crystal  system  theory  remark  transition level above valence band of In0.5Ga0.5As (+3/+2) [eV]  transition level below conduction band of In0.5Ga0.5As (+3/+2) [eV]  transition level above valence band of amorphous Al2O3 (+3/+2) [eV]  transition level below conduction band of amorphous Al2O3 (+3/+2) [eV]  transition level above valence band of In0.5Ga0.5As (+3/+1) [eV]  transition level below conduction band of In0.5Ga0.5As (+3/+1) [eV]
Ga vacancy near the Al2O3/As-terminated In0.5Ga0.5As(001) interface  in In0.5Ga0.5As, 2.4 Å off interface 2, lower face (001) of In0.5Ga0.5As terminated by As against Al2O3, bonded to 4 As  DFT-HSE06  one site in one model; one charge is only metastable; the defect moves or rebonds away from this site; not converged with the cell's size; this method missed its lab check  0.60  -0.08  4.18  1.26  -0.07  0.59